Calculated properties

r2SCAN run on Ag2CuSnTe4 (space group Ama2) finished: D_calc = 6.111 g/cm³, mean NN distance = 2.664 angstrom, length of lattice vector a = 8.867 angstrom, b lattice parameter = 8.935 angstrom, unit-cell parameter c = 12.46 angstrom
PBEsol run on Sr2ScRuO6 (space group P-1) finished: D_calc = 5.535 g/cm³, mean NN distance = 2.071 angstrom, length of lattice vector a = 5.601 angstrom, b lattice parameter = 5.602 angstrom, unit-cell parameter c = 5.612 angstrom, mean distance d_avg of the 6 nearest atoms from the Sc site = 2.067 angstrom
r2SCAN run on Sc5In2N7 (space group C2/m), C2/m ordering, 33% unlike pairs finished: D_calc = 5.540 g/cm³, mean NN distance = 2.245 angstrom, length of lattice vector a = 10.68 angstrom, b lattice parameter = 3.224 angstrom, unit-cell parameter c = 9.680 angstrom, cell angle beta (conventional cell) = 96.20 deg
HSE06 run on ZnHg3S4 (space group R3m) finished: D_calc = 6.743 g/cm³, mean NN distance = 2.481 angstrom, length of lattice vector a = 4.096 angstrom, unit-cell parameter c = 40.44 angstrom, mean radius of the first coordination shell around the zinc site = 2.339 angstrom
PBEsol run on Ta3Mn2Ag (space group P4/mmm) finished: D_calc = 13.99 g/cm³, mean NN distance = 2.655 angstrom, length of lattice vector a = 2.971 angstrom, unit-cell parameter c = 10.23 angstrom, mean radius of the first coordination shell around the tantalum site = 2.708 angstrom
r2SCAN run on Nb5Pd (space group P4/mmm) finished: D_calc = 9.008 g/cm³, mean NN distance = 2.821 angstrom, length of lattice vector a = 3.311 angstrom, unit-cell parameter c = 9.600 angstrom, mean distance d_avg of the 14 nearest atoms from the Nb site = 3.025 angstrom
PBEsol run on Ba2ZrHfO6 (space group P4/mmm) finished: D_calc = 7.362 g/cm³, mean NN distance = 2.249 angstrom, length of lattice vector a = 4.164 angstrom, unit-cell parameter c = 8.330 angstrom, mean distance d_avg of the 6 nearest atoms from the Hf site = 2.077 angstrom
r2SCAN run on Ta8Nb2VMo (space group I4/mmm) finished: D_calc = 14.09 g/cm³, mean NN distance = 2.806 angstrom, length of lattice vector a = 4.618 angstrom, unit-cell parameter c = 19.68 angstrom, mean distance d_avg of the 8 nearest atoms from the V site = 2.775 angstrom
PBEsol run on zirconium(IV) silicate (space group Cmmm) finished: D_calc = 4.927 g/cm³, mean NN distance = 1.853 angstrom, length of lattice vector a = 6.372 angstrom, b lattice parameter = 6.552 angstrom, unit-cell parameter c = 2.959 angstrom, mean distance d_avg of the 6 nearest atoms from the Zr site = 2.071 angstrom; vs measured: ZrSiO4 (zircon, I41/amd): density = 4.7 g/cm³ (mineral)
PBEsol run on IrCu6 (space group C2/m) finished: D_calc = 11.50 g/cm³, mean NN distance = 2.514 angstrom, length of lattice vector a = 8.504 angstrom, b lattice parameter = 2.558 angstrom, unit-cell parameter c = 7.644 angstrom, cell angle beta (conventional cell) = 95.11 deg
r2SCAN run on YIn2AlP4 (space group I4/mmm) finished: D_calc = 4.772 g/cm³, mean NN distance = 2.596 angstrom, length of lattice vector a = 5.527 angstrom, unit-cell parameter c = 10.70 angstrom, mean radius of the first coordination shell around the phosphorus site = 2.691 angstrom
r2SCAN run on hafnium zirconate (space group P21/c) finished: D_calc = 7.308 g/cm³, mean NN distance = 2.083 angstrom, length of lattice vector a = 5.823 angstrom, b lattice parameter = 4.843 angstrom, unit-cell parameter c = 5.821 angstrom, cell angle beta (conventional cell) = 112.5 deg
PBEsol run on RuPtRhAl (space group F-43m) finished: D_calc = 12.58 g/cm³, mean NN distance = 2.634 angstrom, length of lattice vector a = 6.082 angstrom, mean distance d_avg of the 8 nearest atoms from the Rh site = 2.634 angstrom
r2SCAN run on Ni7CuN2 (space group P4/mmm) finished: D_calc = 8.188 g/cm³, mean NN distance = 2.005 angstrom, length of lattice vector a = 3.708 angstrom, unit-cell parameter c = 7.408 angstrom, mean radius of the first coordination shell around the nickel site = 2.233 angstrom
r2SCAN run on Au2CoGeS4 (space group Pmn21) (remark: not the ground state) finished: D_calc = 6.399 g/cm³, mean NN distance = 2.271 angstrom, length of lattice vector a = 7.462 angstrom, b lattice parameter = 7.032 angstrom, unit-cell parameter c = 6.466 angstrom, mean distance d_avg of the 4 nearest atoms from the Co site = 2.323 angstrom
PBEsol run on Tm3PbSi (space group Pm-3m) finished: D_calc = 8.120 g/cm³, mean NN distance = 2.888 angstrom, length of lattice vector a = 5.334 angstrom, mean distance d_avg of the 6 nearest atoms from the Si site = 2.667 angstrom
rVV10 run on HfNbMoS6 (space group R3) (remark: not the ground state) finished: D_calc = 5.099 g/cm³, mean NN distance = 2.496 angstrom, length of lattice vector a = 5.990 angstrom, unit-cell parameter c = 17.60 angstrom, mean distance d_avg of the 6 nearest atoms from the Mo site = 2.489 angstrom
HSE06 run on Y2S2Se (space group Imm2) finished: D_calc = 3.954 g/cm³, mean NN distance = 2.735 angstrom
r2SCAN run on Mg2ScO4 (space group I4/mmm) finished: D_calc = 3.045 g/cm³, mean NN distance = 1.928 angstrom, length of lattice vector a = 3.997 angstrom, unit-cell parameter c = 10.76 angstrom, mean distance d_avg of the 6 nearest atoms from the Sc site = 2.022 angstrom
r2SCAN run on KRuF2Cl2 (space group P4/mmm) finished: D_calc = 3.283 g/cm³, mean NN distance = 2.323 angstrom, length of lattice vector a = 3.981 angstrom, unit-cell parameter c = 7.951 angstrom, mean distance d_avg of the 4 nearest atoms from the Ru site = 1.990 angstrom
r2SCAN run on PtCuO2 (space group R-3m) finished: D_calc = 10.92 g/cm³, mean NN distance = 1.956 angstrom, length of lattice vector a = 2.912 angstrom, unit-cell parameter c = 18.05 angstrom, mean distance d_avg of the 6 nearest atoms from the Cu site = 1.989 angstrom
HSE06 run on CaAsP2 (space group P-1) finished: D_calc = 3.419 g/cm³, mean NN distance = 2.400 angstrom, length of lattice vector a = 4.426 angstrom, b lattice parameter = 6.617 angstrom, unit-cell parameter c = 6.876 angstrom, mean distance d_avg of the 10 nearest atoms from the Ca site = 3.210 angstrom
r2SCAN+D3(BJ) run on C6H6IN (space group P21/m) finished: D_calc = 2.216 g/cm³, mean NN distance = 1.215 angstrom, length of lattice vector a = 6.161 angstrom, b lattice parameter = 6.531 angstrom, unit-cell parameter c = 8.167 angstrom, cell angle beta (conventional cell) = 92.62 deg
PBEsol run on CoPdFe (space group Imm2) finished: D_calc = 9.962 g/cm³, mean NN distance = 2.515 angstrom, length of lattice vector a = 2.625 angstrom, b lattice parameter = 3.479 angstrom, unit-cell parameter c = 8.073 angstrom, mean distance d_avg of the 12 nearest atoms from the Fe site = 2.588 angstrom
r2SCAN run on Pb4N2Se (space group Cmcm) finished: D_calc = 9.726 g/cm³, mean NN distance = 2.509 angstrom, length of lattice vector a = 3.858 angstrom, b lattice parameter = 12.66 angstrom, unit-cell parameter c = 13.08 angstrom, mean radius of the first coordination shell around the lead site = 2.599 angstrom
r2SCAN run on NbMoSi (space group Pnma) finished: D_calc = 7.750 g/cm³, mean NN distance = 2.525 angstrom, length of lattice vector a = 6.783 angstrom, b lattice parameter = 3.398 angstrom, unit-cell parameter c = 8.066 angstrom, mean distance d_avg of the 9 nearest atoms from the Nb site = 2.820 angstrom
r2SCAN run on BaYCuTe2Se (space group Cmc21) finished: D_calc = 5.739 g/cm³, mean NN distance = 2.736 angstrom, length of lattice vector a = 4.322 angstrom, b lattice parameter = 14.71 angstrom, unit-cell parameter c = 11.36 angstrom, mean distance d_avg of the 6 nearest atoms from the Y site = 3.011 angstrom
r2SCAN run on Rb2LiCdF6 (space group Fm-3m), +1% biaxial strain parallel to (001) finished: D_calc = 4.491 g/cm³, mean NN distance = 2.244 angstrom, minimum first-shell coordination distance d_min of Rb = 2.969 angstrom, maximum first-shell Rb–neighbour separation r_max = 2.999 angstrom, perpendicular strain ε⊥ along the (001) normal = -0.944 %
HSE06 run on LiVPtCd (space group F-43m) finished: D_calc = 10.21 g/cm³, mean NN distance = 2.682 angstrom, length of lattice vector a = 6.194 angstrom, mean distance d_avg of the 8 nearest atoms from the Cd site = 2.682 angstrom
r2SCAN run on KLiHgAs (space group R3m) finished: D_calc = 4.987 g/cm³, length of lattice vector a = 4.513 angstrom, unit-cell parameter c = 18.20 angstrom, mean distance d_avg of the 6 nearest atoms from the Hg site = 2.874 angstrom
r2SCAN+D3(BJ) run on VPtTe4 (space group P2/m) finished: D_calc = 8.117 g/cm³, mean NN distance = 2.699 angstrom, length of lattice vector a = 5.797 angstrom, b lattice parameter = 3.875 angstrom, unit-cell parameter c = 6.889 angstrom, cell angle beta (conventional cell) = 90.61 deg
PBEsol run on AuIn3Bi3 (space group I4mm) finished: D_calc = 10.54 g/cm³, mean NN distance = 3.191 angstrom, length of lattice vector a = 3.368 angstrom, unit-cell parameter c = 32.47 angstrom, mean distance d_avg of the 12 nearest atoms from the Au site = 3.132 angstrom